crystal; system; functional; remark; result
pyrrole adsorbed on α-quartz SiO2(0001) with 9.7 geminal silanols per nm²; undissociated, 0.70 molecules/nm²; r2SCAN+rVV10; -; "Q_Bader(adsorbate), net 0.05 e; adsorption-induced vacuum level shift -0.14 eV"
Ru(cyclo[CH2CHCHCHCHCH])(C6H6)* on the Ru(10-11) surface; -; rev-vdW-DF2; -; "adsorbate net charge from Bader charge analysis -0.64 e; adsorbate-induced work function change, one adsorbate per 1.59 nm² -1.06 eV; largest harmonic frequency of the adsorbed species 3068 cm^-1"
MoCp(NO) adsorbed on Mo(321); -; rev-vdW-DF2; some starts fell apart, so it may be short-lived; "adsorbate net charge from Bader charge analysis -2.34 e; adsorbate-induced work function change, one adsorbate per 1.11 nm² -0.32 eV; largest harmonic frequency of the adsorbed species 2998 cm^-1"
adsorbed cyclo-CH2CH2CH2CHCHCH on the (211) surface of rhodium; -; rev-vdW-DF2; -; "adsorbate net charge from Bader charge analysis -0.05 e; adsorbate-induced work function change, one adsorbate per 1.07 nm² -0.75 eV; largest harmonic frequency of the adsorbed species 3053 cm^-1"
adsorption system SiHOC(CF3)(CHC(CF3)(O)) on iridium (211); -; rev-vdW-DF2; -; "adsorbate net charge from Bader charge analysis -0.19 e; adsorbate-induced work function change, one adsorbate per 1.82 nm² 0.24 eV; largest harmonic frequency of the adsorbed species 3040 cm^-1"